We ran MACE-MPA-0 (machine-learned potential) on Gd2B3C2 (#65) and found that its energy of formation is -0.53 eV/atom.

We ran PET-OMat-S (machine-learned potential) on NiPt7Sn8 intermetallic (#164) and found that its energy of formation is -0.54 eV/atom.

When delta-Pd2Al3 (P-3m1) is calculated with r2SCAN+D3(BJ), the energy of formation is -0.80 eV/atom.

When Cu2PSe4 (#121) is calculated with MS-B86bl (remark: doubtful: it includes the strain energy of another functional's geometry), the energy of formation is -0.05 eV/atom.